Calculated properties

At the hybrid DFT (HSE06) level, orthorhombic Rb2KP (Cmcm) shows a calculated band-gap energy of 0.6 eV. According to hybrid DFT (HSE06), HfGa2-type TiAl2 has a density of states N(E) averaged over approximately E_F ± 0.4 eV of 0.325 states/eV per atom. At the DFT (LDA) level, a neutral Ge vacancy in Mg2GaGe (P21/m) (32-atom cell) shows a density of states N(E) averaged over approximately E_F ± 0.4 eV of 0.263 states/eV per atom. At the DFT (r2SCAN) level, Cl substituting for Te (site 1 of 3) in Hg6SeTe5 (P2) (1 in 10) shows an energy of substitution of -0.2 eV. At the DFT (r2SCAN) level, germanium replacing silicon in C54 titanium disilicide (site fraction 1/24) shows an a-axis lattice constant of 4.787 angstrom, a unit-cell edge length b of 8.239 angstrom, a c-axis lattice parameter of 8.539 angstrom, a ⟨d_NN⟩ (dopant site, 10-fold coordination) of 2.692 angstrom and a change in cell volume per atom of 0.559 %. At the hybrid DFT (HSE06) level, arsenic replacing niobium in 211 MAX phase Nb2AlC (site fraction 1/16) shows a density of states N(E) averaged over approximately E_F ± 0.4 eV of 0.297 states/eV per atom. According to HSEsol, a (110)-oriented tetragonal Mg4RhNi surface (P4/mmm) (8.8 Å thick layer) has a calculated band-gap energy of 0.0 eV. At the hybrid DFT (HSE06) level, cadmium replacing silver in cubic CrAg3Se4 (P-43m) (16.7% Cd doping) shows a cell spin magnetic moment of 3.212 Bohr magnetons and a max. atomic spin moment m_s of 2.700 Bohr magnetons. At the DFT (r2SCAN) level, LaPd4Al3 (C2/m) shows an optical reflectivity at a wavelength of 589 nm of 68.03 %, a refractive index at 589 nm of 1.248, an Im(ñ) at 589 nm of 3.249, a refractive index at 193 nm of 1.487 and an Im(ñ) at 193 nm of 1.623. At the DFT (r2SCAN) level, Te substituting for I in AgCu2I4 (I-4) (1 in 20) shows an energy of substitution of 1.1 eV. According to DFT (r2SCAN), a (0001)-oriented hexagonal VCo3 surface (P63/mmc) (18.0 Å thick layer) (remark: doubtful) has a surface energy per unit area of 1.7 J/m2. According to hybrid DFT (HSE06), manganese replacing tantalum in trigonal tantalum disilicide (P3112) (site fraction 1/9) has an energy of substitution of 3.3 eV. According to r2SCAN+SOC, a (100)-oriented tetragonal Ti2Ga3 surface (P4/m) (21.7 Å thick layer) has a work function Φ of 4.1 eV. According to DFT (PBEsol), Sc4GeTe4 (C2/m) has a softest optical mode frequency at q = 0 (negative if unstable) of 65.50 cm⁻¹. According to hybrid DFT (HSE06), Hf substituting for Ti (14-fold site) in Ti2Sn (P63/mmc) (1 in 24) has an energy of substitution of 0.1 eV. According to hybrid DFT (HSE06), a (110)-oriented tetragonal Ti4NiZn surface (P4/mmm) (4.2 Å thick layer) (remark: doubtful: it includes the strain energy of another functional's geometry) has a surface energy per unit area of 2.0 J/m2. According to DFT (r2SCAN), a neutral mercury-site vacancy in orthorhombic ordered Hg0.5Zn0.5Te (Pna21) (32-site supercell, all Δμ = 0 relative to the elemental phases) has a formation energy E_f of 1.8 eV. At the SevenNet-0+D3(BJ) (machine-learned potential) level, a neutral tin-site vacancy (site 8 of 8) in monoclinic ordered Sn0.5Si0.125Ge0.375 (Pm) (32-site supercell, all Δμ = 0 relative to the elemental phases) (remark: doubtful: a label or description may not fit the structure that was computed) shows a formation energy E_f of 0.0 eV. At the optPBE-vdW level, Hg substituting for Al in MgAg6Al (P4/mmm) (1 in 4) shows a density of states N(E) averaged over approximately E_F ± 0.4 eV of 0.287 states/eV per atom. According to DFT (r2SCAN), neutral antisite tantalum on the hafnium sublattice (site 3 of 3) in trigonal Hf3Zr2TaN6 (P3m1) (48 atoms per supercell) has an average outward relaxation of the first-neighbor shell around the defect of -0.027 angstrom and a maximum atomic displacement in the host lattice of 0.041 angstrom. According to SCAN0, rhombohedral InAl4As4Sb (R3m) has a calculated largest gap near E_F of 2.141 eV and a calculated energy separation between the highest filled and lowest empty states of 2.141 eV. At the HISS level, monoclinic Au2Ag7Ga2 (C2/m) shows a calculated band-gap energy of 0.0 eV. According to DFT (PBEsol), neutral interstitial boron in tetragonal ZrCoCu2 (I4/mmm) (36 atoms per supercell) has a density of states N(E) averaged over approximately E_F ± 0.4 eV of 0.435 states/eV per atom. At the DFT (r2SCAN) level, germanium replacing carbon (next to 4 Ta and 2 W) in tetragonal Ta2W3TiC6 (P4mm) (site fraction 1/24) shows an energy of substitution of 4.5 eV. According to DFT (LDA), tetragonal Cs2I3BrF2 (I4mm) has a reciprocal of the direction-averaged inverse hole effective mass of 1.254 m_0 and a formation energy referenced to the P4/mmm phases of CsI2F and CsBr2F of -12.36 meV atom⁻¹. At the DFT (r2SCAN) level, a (110)-oriented tetragonal AgZn2Ga surface (P4/mmm) (4.8 Å thick layer) shows a density of states N(E) averaged over approximately E_F ± 0.2 eV of 0.269 states/eV per atom. According to hybrid DFT (HSE06), a (10-11)-oriented zeta-V4C3 surface (10.0 Å thick layer) has a density of states N(E) averaged over approximately E_F ± 0.2 eV of 0.351 states/eV per atom. At the HSEsol level, a (110) film of Fe4Ge (about 9 Å thick) shows a net spin moment of 2.3 μB/atom. At the hybrid DFT (HSE06) level, monoclinic La3BiTe2 (C2/m) shows a calculated band-gap energy of 0.0 eV. According to SevenNet-l3i5 (machine-learned potential), the (11-20) surface of MnFeNi2 (R3m) (7.3 Å film) has a surface energy per unit area of 2.3 J/m2. According to TM, triclinic Cu3AgSn2S4Se2 (P1) (remark: doubtful: it includes the strain energy of another functional's geometry) has an enthalpy of formation of -0.2 eV/atom. At the DFT (r2SCAN) level, gold replacing magnesium in antifluorite magnesium plumbide (site fraction 1/16) shows an a-axis lattice constant of 6.823 angstrom, a ⟨d_NN⟩ (dopant site, 4-fold coordination) of 2.863 angstrom and a change in cell volume per atom of 0.132 %.